{"compound": "otherwise H-covered Ge(001)-2×1, strained by −1.5% in its plane", "system": "reaction Cl* + H* → HCl(g) (recombinative desorption; both atoms leave one Ge atom) with both atoms from the first of two neighbouring top atoms that aren't dimerised (GeH-Cl and GeH-H), 2.48 nm² cell", "method": "transition-state theory on r2SCAN+rVV10", "remark": "this method missed its lab check on barriers", "common logarithm of the reaction rate constant over the barrier (s⁻¹) at T = 300 °C": -2.2, "common logarithm of the reaction rate constant over the barrier (s⁻¹) at T = 400 °C": 0.2, "common logarithm of the reaction rate constant over the barrier (s⁻¹) at T = 500 °C": 1.9}
{"compound": "CuBe2", "space_group": "Fd-3m", "method": "HSE06", "remark": "not checked against measurements", "combined area of the spin-up and spin-down Fermi surfaces [Å⁻²]": 23.3, "average Fermi velocity [×10⁵ m/s]": 10.8, "Fermi-level DOS per atom [states/(eV atom)]": 0.125}
{"compound": "amorphous SiO2 with 4.1 OH per nm²", "system": "reaction O-H* + Hf(NEtMe)4 → O-Hf(NEtMe)3* + HNEtMe (Hf(NEtMe)4 = tetrakis(ethylmethylamido)hafnium) at a full inhibitor layer of trimethoxy(propyl)silane (bound by Si(nPr)(OMe)3 + H* → SiC5H13O2* + CH4O; 2.8 per nm²), less one molecule per cell,, 1.45 nm² cell", "method": "rev-vdW-DF2//r2SCAN+rVV10", "remark": "not checked against measurements; from a constrained structure, not a true saddle; one patch of a glass that a learned potential made; the slab has a lower form", "transition-state level, with the zero of energy at the separated reactants [eV]": -0.80}
{"compound": "the reaction Rh(acac)(CO)2(g) + Al(CH3)3(g) → RhAl(s) + CH3CCC(CH3)O(g) + C2H2(g) + 3 CO(g) + 4 H2(g)", "system": "acac: acetylacetonate", "method": "r2SCAN+rVV10//rev-vdW-DF2", "remark": "this method missed its lab check, putting depositions too far uphill", "electronic contribution to the reaction energy [eV]": 6.96, "Gibbs free energy of reaction at 200 °C and 1 bar partial pressure of each gas [eV]": 1.57, "Gibbs free energy of reaction at 300 °C and 1 bar partial pressure of each gas [eV]": 0.65, "Gibbs free energy of reaction at 400 °C and 1 bar partial pressure of each gas [eV]": -0.28}
{"compound": "HfAl2O5 in the amorphous state", "system": "reaction Hf-O + HF → Hf-F + H-O of one molecule with one Hf-O bond, at one 2.23 Å bond picked as typical, with the attacked Hf bonded to 5 O, and the leaving O to 1 Al and 2 Hf at angles of 100° and 140° to the bond", "method": "r2SCAN on r2SCAN+rVV10 geometries", "remark": "the same calculation in r2SCAN+rVV10 missed its lab check on reaction energies; a learned potential made the glass; other bonds change too; the search is unsure in glasses with a metal; the molecule falls apart with no barrier", "ΔE_rxn (vs. free molecule + empty glass, negative = favourable) [eV]": 0.31}
{"compound": "a Si dangling bond (backed by two Si and one O) near the interface of HfO2 on Si(001)", "system": "0.6 Å into the Si from interface 2, the lower (001) face of Si against HfO2, total charge 0, reaction: Si-H → H in one of that atom's back bonds", "method": "HSE06 + transition-state theory with a kT/h prefactor", "remark": "one path at one site in one model; this method missed its lab check", "decadic logarithm of the forward rate constant in 1/s, corrected for zero-point energy, at 125 °C": -12.8, "decadic logarithm of the forward rate constant in 1/s, corrected for zero-point energy, at 400 °C": -2.0}
{"compound": "gaseous tBu", "system": "name: tert-butyl radical", "method": "B2GP-PLYP-D3(BJ)//ωB97X-D3(BJ)", "remark": "not checked against measurements; the ion is at best metastable", "VDE of the anion [eV]": 0.32}
{"compound": "S + Cs system (two neutral atoms in free space)", "system": "lowest electronic state found, relative to the separate atoms", "method": "scalar-relativistic MP2", "remark": "not checked against measurements", "interaction energy ΔE_int at 0.9 Å [eV]": 247.0, "interaction energy ΔE_int at 1 Å [eV]": 170.2, "interaction energy ΔE_int at 1.1 Å [eV]": 117.7, "interaction energy ΔE_int at 1.2 Å [eV]": 80.75, "interaction energy ΔE_int at 1.3 Å [eV]": 54.25, "interaction energy ΔE_int at 1.4 Å [eV]": 36.10}
{"compound": "wurtzite-structure GaN with 50% of its cation sites occupied by Sc", "system": "(0001) film at 0% biaxial strain, one quasi-random Ga24Sc24N48 cell", "method": "PBEsol", "remark": "not checked against measurements", "ε⊥(0) relative to c at fixed strain": 11.73, "ε∥(0) for E ∥ c at fixed strain": 16.47}
{"compound": "dissociative attachment of a free electron to BOF (gas phase, products BO⁻ and F)", "method": "CCSD(T)//ωB97X-D3(BJ)", "remark": "not checked against measurements", "thermochemical reaction threshold ΔE(0 K) [eV]": 4.31}
{"compound": "gas-phase dissociative electron attachment e⁻ + tmeda → CH3NCH2CH2N(CH3)2⁻ + CH3", "system": "parent molecule: tetramethylethylenediamine", "method": "CCSD(T)//ωB97X-D3(BJ)", "remark": "not checked against measurements", "thermochemical reaction threshold ΔE(0 K) [eV]": 2.49}
{"compound": "antipolar o-HfO2 (Pbca) with 3.12% Ca cation substitution compensated by 1.56% vacancies on the O sublattice", "system": "clamped to the polar phase's (001) plane at 0% biaxial strain, in its own lowest orientation, one quasi-random Hf31CaO63 cell", "method": "r2SCAN+rVV10", "ECN of Ca": 6.0, "average bond length of Ca [Å]": 2.302, "ECN of Hf": 6.7, "average bond length of Hf [Å]": 2.133, "ECN of O": 3.4, "average bond length of O [Å]": 2.134}
{"compound": "gas-phase bond cleavage in RuF2(OH)⁻ yielding RuF(OH) + F⁻", "method": "ωB97M-V//ωB97X-D3(BJ)", "remark": "not checked against measurements; a ground state's spin is unsure", "D(0 K) [eV]": 2.60}
{"compound": "gas-phase dissociation Nb(NtBu)(OH)2 → Nb(OH)2 + NtBu", "method": "B2GP-PLYP-D3(BJ)//ωB97X-D3(BJ)", "remark": "not checked against measurements", "bond dissociation energy at 0 K [eV]": 5.44}
{"compound": "otherwise clean (2×1)-Si(001) with a lone Ge atom right below the active site", "system": "reaction H* + H* → H2(g) (recombinative desorption) at neighbouring atoms of two dimers in one row (Si-H and Si-H), 2.36 nm² cell", "method": "rev-vdW-DF2//r2SCAN+rVV10", "remark": "not checked against measurements; a bare dimer is flat rather than buckled in some state", "ΔE_rxn (separated products) [eV]": 1.51, "ΔE(ads. products), pre-desorption reaction energy [eV]": 1.96}
{"compound": "Cu-decorated bcc Mo Σ11(332)[1-10] symmetric tilt GB", "system": "substituting for Mo, 4.3 solute atoms per nm²", "method": "LAK + Landauer transport", "remark": "the same calculation in r2SCAN missed its lab check on pure metals' clean boundaries; may not be converged", "solute contribution to the specific grain boundary resistance [fΩ m²]": -0.050, "AR [fΩ m²]": 0.907, "average electron reflection coefficient [%]": 51.2, "Landauer conductance per unit area [×10¹⁵ S/m²]": 0.5641}
{"compound": "dissociation of gaseous OsO into Os and O atoms", "method": "PBE0-D3(BJ)//ωB97X-D3(BJ)", "remark": "not checked against measurements; a ground state's spin is unsure; lacks the spin-orbit correction", "bond dissociation energy at 0 K [eV]": 5.01}
{"compound": "amorphous TiO2 with 4.1 OH per 100 Å² of surface", "system": "reaction O-H* + Ru(tmm)(CO)3 → O-Ru(CO)3(tmm·H)* (Ru(tmm)(CO)3 = tricarbonyl(trimethylenemethane)ruthenium) at a full inhibitor layer of pyridine (bound by pyridine + H* → C5H6N*; 1.4 per nm²), less one molecule per cell,, 1.46 nm² cell, gas at 10 Pa", "method": "transition-state theory on HSE06-D3(BJ)//r2SCAN+rVV10", "remark": "not checked against measurements; one patch of a glass that a learned potential made; the product can fall back, so it assumes a further step that takes 1 s; with estimated vibrations", "log10 of the site-normalised net rate (s⁻¹) at 150 °C, parallel reactions not considered": -4.2, "log10 of the site-normalised net rate (s⁻¹) at 250 °C, parallel reactions not considered": -5.8, "log10 of the site-normalised net rate (s⁻¹) at 350 °C, parallel reactions not considered": -7.1}
{"compound": "Cu(110) slab, initially bare, with I surface coverage of 11.2 atoms per square nanometre", "system": "reaction HI(g) → I(surface) + 1/2 H2(g), 0.72 nm² cell", "method": "r2SCAN+rVV10", "remark": "this method missed its lab check; a rebuilt layer, which a real surface needn't reach", "coverage-averaged reaction energy, 0 → this coverage [eV]": -1.35}
{"compound": "beta-Si3N4", "space_group": "P63/m", "system": "interstitial Ag, net spin 0 μB at charge -1 and 1 μB at charge -2", "method": "DD-r2SCAN", "remark": "one charge is never the lowest (negative U); from an extrapolated curve; such values missed their lab check", "E(q = -2, Req of q = -1) − E(q = -2, Req of q = -2) [eV]": 2.67, "SHR in charge state -2, from the geometry of charge state -1": 57}
{"compound": "CHC adsorbed on Ni-terminated δ-Ni2Si(100) (axes b < a < c)", "method": "optB88-vdW//rev-vdW-DF2", "remark": "the same calculation in rev-vdW-DF2 missed its lab check", "ΔEf [CH4(g)/H2(g) reference] [eV]": 3.25}
{"compound": "I in place of one Si atom in the top plane of the Si-terminated NbSi2(10-12) surface", "system": "I relaxes off the site", "method": "BEEF-vdW on rescaled rev-vdW-DF2 geometries", "remark": "the same calculation in rev-vdW-DF2 missed its lab check on pure metals", "E_f(I_Si) vs. HI(g) − 0.5 H2(g) and solid Si [eV]": -1.14, "segregation energy E_seg with respect to the same type of site at a depth of 4.1 Å (negative if this site is favoured) [eV]": -4.51}
{"compound": "amorphous In-Ga-Zn oxide (In:Ga:Zn = 10:1:1)", "system": "mean spectrum of 8 random O atoms, defect-free, quenched sample 3, 1 eV broadening, energy scale calibrated to ZnO's measured peak", "method": "LAK with a full core hole on r2SCAN geometries", "remark": "such values missed their lab check; a learned potential made the glass", "oxygen K-edge XAS onset (0.25 Mb cross-section threshold) [eV]": 531.47, "O K-edge absorption centroid position in the 528–548 eV window [eV]": 538.38, "O K-edge XANES peak energy (peak 1 of 3) [eV]": 533.3, "absorption peak position E_peak at the O K edge (peak 2 of 3) [eV]": 535.7, "O K-edge XANES peak position (peak 3 of 3) [eV]": 538.8}
{"compound": "polar orthorhombic (Pca21) ZrO2 with Gd on 12.5% of the cation sites and compensating vacancies on 3.12% of the O sites", "system": "(001) film at 0% biaxial strain, one quasi-random Zr28Gd4O62 cell", "method": "LDA", "remark": "not checked against measurements; a more distorted form of the stress-free polar phase is lower", "unit-cell dimension a [Å]": 5.228, "unit-cell dimension along the b axis [Å]": 5.064, "lattice parameter c [Å]": 5.115}
{"compound": "wurtzite-structure AlN with 33.3% of its cation sites occupied by Y", "system": "(0001) film at 0% biaxial strain, one quasi-random Al32Y16N48 cell, single domain", "method": "r2SCAN", "remark": "the same calculation in r2SCAN+rVV10 missed its lab check", "effective piezoelectric coefficient d33,f of a clamped film along the film normal [pm/V]": 9.01}
{"compound": "Si2ON2", "space_group": "Cmc21", "system": "interstitial Cr", "method": "DD-RSH-CAM", "remark": "a lower state may be missing; less sure for a partly filled d or f shell; a charge may not be stable; the carriers may be the host's own; the host's gap may be too wide; this method missed its lab check", "charge-state transition level (3+/2+) referenced to the VBM [eV]": 0.08, "charge-state transition level (3+/2+) under the CBM [eV]": 8.03}
{"compound": "rutile MgF2", "system": "indium incorporated on the magnesium sublattice", "method": "r2SCAN", "QTAIM charge of the In atom with the defect in the +1 charge state [e]": 2.23, "QTAIM charge of the In atom with the defect in the 0 charge state [e]": 1.66, "QTAIM charge of the In atom with the defect in the -1 charge state [e]": 0.98}
{"compound": "perovskite-structured LaAlO3", "system": "(110) film at 0% biaxial strain, space group C2/c, pseudocubic axes a ≤ b", "method": "LDA", "remark": "the same calculation in r2SCAN+rVV10 missed its lab check; its symmetry isn't settled; r2SCAN+rVV10 missed a lab check of how strain shifts anatase's soft mode", "soft-mode wavenumber along a [cm^-1]": 171, "soft TO mode frequency for E ∥ b [cm^-1]": 171, "wavenumber of the soft transverse optical phonon polarised along c [cm^-1]": 171, "fractional soft-mode contribution to ε_ion along a": 0.31, "relative contribution of the soft mode to the lattice dielectric constant along b": 0.31, "relative contribution of the soft mode to the lattice dielectric constant along c": 0.28}
{"compound": "free-standing (011) slab of polar orthorhombic (Pca21) Hf0.5Zr0.5O2 with 8 cation layers", "system": "polar axis c, Hf and Zr in alternate planes, in-plane lattice relaxed, with areas as cut, with 1 × (OH⁻ added on the positive face and H⁺ added on the negative face) per 37 Å² cell", "method": "r2SCAN+rVV10", "remark": "not checked against measurements; rough, as the bare film leaves this phase", "E(products) − E(reactants) per pair of charges put on the faces when the bare slab takes up H2O [eV]": 0.042}
{"compound": "gas-phase dissociation Ti(CH2SiMe3)Cl3 → TiCl3 + CH2SiMe3", "method": "r2SCAN-D4//ωB97X-D3(BJ)", "remark": "not checked against measurements", "bond dissociation energy at 0 K [eV]": 2.46}
{"compound": "tetragonal (P42/nmc) phase of Hf0.5Zr0.5O2 doped with Ga on 6.25% of cation sites, with 1.56% of the O sites vacant for charge compensation", "system": "clamped to the polar phase's (111) plane at -2% biaxial strain, in its own lowest orientation, one quasi-random Hf15Zr15Ga2O63 cell", "method": "PBEsol", "remark": "the same calculation in r2SCAN+rVV10 missed its lab check; the tetragonal cell is distorted, and is tetragonal only on average; the cell is held, and may deform if free", "mean static relative permittivity at constant strain": 29.0, "static permittivity normal to the film at fixed strain, with its fourfold axis at about 55° to the film's normal": 25.2, "smallest principal static relative permittivity, strain-clamped": 19.1, "intermediate principal static dielectric constant (strain-clamped)": 27.3, "ε_max^S (static, largest principal value)": 40.5}
{"compound": "amorphous Al2O3 with 7.2 OH per nm²", "system": "HfCl4 adsorbed on a full inhibitor layer of butylphosphonic acid (bound by BuPO3H2 + OH* → PC4H10O3* + H2O; 5.4 per nm²), 1.11 nm² cell", "method": "optB88-vdW//r2SCAN+rVV10", "remark": "not checked against measurements; one patch of a glass that a learned potential made; the reference layer relaxed to a lower form; the slab has a lower form", "E_ads of the molecule (negative = bound) [eV]": -0.56}